Calculated properties

## InSnTe₂ in P4/mmm, no. 123, -1% equibiaxial strain in (001)
DFT-LDA results
lowest zone-centre optic mode frequency (negative when imaginary): 37.04 cm⁻¹

## hcp Mg, -1% equibiaxial strain in (0001)
PET-OMAD-S (machine-learned potential) results
lowest zone-centre optic mode frequency (negative when imaginary): 125.9 cm⁻¹

## Zn₃Hg₃S₃TeSe₂ in P31m, no. 157
Stillinger-Weber (force field) results
lowest zone-centre optic mode frequency (negative when imaginary): 65.27 cm⁻¹

## wurtzite InN, +1.5% [11̄00] uniaxial strain
DFT-LDA results
lowest zone-centre optic mode frequency (negative when imaginary): 84.47 cm⁻¹

## wurtzite GaN, -2% equibiaxial strain in (0001)
GGA-PBEsol results
lowest zone-centre optic mode frequency (negative when imaginary): 132.9 cm⁻¹

## MnS in P63/mmc
GGA-PBE results
remark: not the ground state
lowest zone-centre optic mode frequency (negative when imaginary): 136.9 cm⁻¹

## alpha-GeS, under biaxial strain of +3.6% in the (100) plane, other dimensions fixed
rev-vdW-DF2 results
lowest zone-centre optic mode frequency (negative when imaginary): 43.76 cm⁻¹

## tetragonal ZrO₂, -1% equibiaxial strain in (001)
GGA-PBE results
lowest zone-centre optic mode frequency (negative when imaginary): 94.65 cm⁻¹
⟨ε_∞⟩: 5.469
isotropically averaged refractive index n(λ → ∞): 2.339
Δn (n_e − n_o): -0.134
experiment: ZrO2 (tetragonal, P42/nmc): refractive index 2.05 (film, visible region, approximate); unstrained ZrO2 (baddeleyite, P21/c): size of the birefringence 0.07 (greatest minus least index); unstrained ZrO2 (tetragonal, P42/nmc): electronic permittivity 4.9 (average over directions)

## In4AsN3 in P-43m, +2.25% uniaxial strain along [111]
GGA-PBE results
lowest zone-centre optic mode frequency (negative when imaginary): 82.18 cm⁻¹

## LaLuTa₂O₈ in P2, no. 3
MACE-MPA-0 (machine-learned potential) results
lowest zone-centre optic mode frequency (negative when imaginary): 16.75 cm⁻¹

## HgZn₃S₄ in P4̄m2, no. 115, +2.4% equibiaxial strain in (001)
CHGNet 0.3.0 (machine-learned potential) results
lowest zone-centre optic mode frequency (negative when imaginary): 44.05 cm⁻¹

## Al₄SeS₃ in P3m1, no. 156
PET-OMat-S+D3(BJ) (machine-learned potential) results
lowest zone-centre optic mode frequency (negative when imaginary): -34.77 cm⁻¹

## InTe, free-standing 2D crystal
GGA-PBE results
lowest zone-centre optic mode frequency (negative when imaginary): 31.12 cm⁻¹

## TaNbO₅ in Pm, no. 6, under biaxial strain of +2.4% in the (001) plane, other dimensions fixed
PET-OMAD-S (machine-learned potential) results
lowest zone-centre optic mode frequency (negative when imaginary): -312.5 cm⁻¹

## K₂AuInBr₆ in Fm3̄m, no. 225
GGA-PBE results
lowest zone-centre optic mode frequency (negative when imaginary): -33.16 cm⁻¹

## BiSbSTe₂ in R3m, no. 160
PBE+D3(BJ) results
lowest zone-centre optic mode frequency (negative when imaginary): 47.17 cm⁻¹

## fluorite-type CoSi₂ in Fm3̄m, no. 225, -2.25% equibiaxial strain in (111)
GFN1-xTB (tight binding) results
lowest zone-centre optic mode frequency (negative when imaginary): 317.7 cm⁻¹

## alpha-LiAlO2 in R-3m, +2.4% uniaxial strain along [1-100], other dimensions held
vdW-DF-C09 results
lowest zone-centre optic mode frequency (negative when imaginary): 225.7 cm⁻¹

## In3Ga in Cmmm
WC results
lowest zone-centre optic mode frequency (negative when imaginary): 25.55 cm⁻¹

## murdochite-type Ni₆MnO₈ in Fm3̄m, no. 225
GGA-PBE results
remark: not the ground state
lowest zone-centre optic mode frequency (negative when imaginary): 110.9 cm⁻¹

## CoPtNi in I4mm, no. 107
PET-OMat-S (machine-learned potential) results
lowest zone-centre optic mode frequency (negative when imaginary): 130.6 cm⁻¹

## Ge₃Si in P6̄m2, no. 187, -2% [0001] uniaxial strain
Tersoff (force field) results
lowest zone-centre optic mode frequency (negative when imaginary): 74.32 cm⁻¹

## Ta2Nb3VN6 in P3m1
PET-MAD-S 1.6 (machine-learned potential) results
lowest zone-centre optic mode frequency (negative when imaginary): 79.19 cm⁻¹

## RuCu₂ in Fm3̄m, no. 225
GGA-PBE results
lowest zone-centre optic mode frequency (negative when imaginary): 163.7 cm⁻¹